rev-vdW-DF2 predicts that GST124 (R3m) (+3.6% shear strain between [1-100] and [11-20]) has an E_strained − E_unstrained of 3.607 meV per atom and a shear stress component of 1.029 GPa.
CHGNet 0.3.0 (machine-learned potential) predicts that MgZrOs₂C₄ (P4mm) (+2% biaxial strain in the (110) plane) has an E_strained − E_unstrained of 8.327 meV per atom and an average in-plane normal stress (+ tensile, − compressive) of 5.779 GPa.
MACE-MPA-0 (machine-learned potential) predicts that Mg6ZnO7 (R-3m) (+2% uniaxial strain along [11-20]) has an E_strained − E_unstrained of 3.038 meV per atom and a uniaxial stress σ (positive in tension) of 4.920 GPa.
PBEsol predicts that antiperovskite Ca₃SnO (+2.4% shear strain between [001] and [110]) has an E_strained − E_unstrained of 2.123 meV per atom and a shear stress component of 1.303 GPa.
EAM (force field) predicts that Co₃Al (P3̄m1) (-3% uniaxial strain along [11-20]) has an E_strained − E_unstrained of 2.493 meV per atom and a uniaxial stress σ (positive in tension) of -3.075 GPa.
optB88-vdW predicts that ordered Si₀.₅Ge₀.₅ (R3̄m) (+1.5% biaxial strain in the (0001) plane, other dimensions held) has an E_strained − E_unstrained of 5.573 meV per atom and an average in-plane normal stress (+ tensile, − compressive) of 2.595 GPa.
optB88-vdW predicts that ordered Zr₀.₅Ti₀.₅SSe (P3m1) (-1.5% biaxial strain in the (0001) plane) has an E_strained − E_unstrained of 4.883 meV per atom and an average in-plane normal stress (+ tensile, − compressive) of -2.215 GPa.
PBE predicts that Ag2TaNbO6 (R3) (+2% biaxial strain in the (11-20) plane, other dimensions held) has an E_strained − E_unstrained of 7.978 meV per atom and an average in-plane normal stress (+ tensile, − compressive) of 5.145 GPa.
PBEsol predicts that K₂PtH₄ (I4/mmm) (-2.4% uniaxial strain along [100]) has an E_strained − E_unstrained of 0.776 meV per atom and a uniaxial stress σ (positive in tension) of -0.493 GPa.
Buckingham (force field) predicts that bronze-phase titanium dioxide (-1% uniaxial strain along [010]) has an E_strained − E_unstrained of 1.129 meV per atom and a uniaxial stress σ (positive in tension) of -3.061 GPa.
PBE+D3 gives a sheet of arsenic selenide (+1.6% biaxial strain in its plane) an E_strained − E_unstrained of 1.797 meV per atom and a mean in-plane 2D stress (positive = tensile) of 0.435 N/m.
PBEsol predicts that MgCd₂Zn₃Se₆ (P31m) (+2.4% uniaxial strain along [1-100]) (remark: doubtful: it includes the strain energy of another functional's geometry) has an E_strained − E_unstrained of -0.209 meV per atom.
PBEsol gives GeCN₂O (P2₁) (+2.25% shear strain between [100] and [010]) an E_strained − E_unstrained of 1.546 meV per atom and a shear stress component of 2.310 GPa.
r2SCAN predicts that a sheet of YLuCl₆ (+0.75% biaxial strain in its plane) has an E_strained − E_unstrained of 0.495 meV per atom and a mean in-plane 2D stress (positive = tensile) of 0.207 N/m.
PET-OMAD-S (machine-learned potential) predicts that ordered RuGe₀.₂₅Si₀.₇₅ (R3) (-1% biaxial strain in the (0001) plane) has an E_strained − E_unstrained of 3.162 meV per atom and an average in-plane normal stress (+ tensile, − compressive) of -3.919 GPa.
EAM (force field) predicts that AgCuAl₃ (Cm) (+2.4% uniaxial strain along [100]) (remark: doubtful: it relaxed to a cell whose proportions differ from the given one's by over 8%) has an E_strained − E_unstrained of 3.001 meV per atom and a uniaxial stress σ (positive in tension) of 2.362 GPa.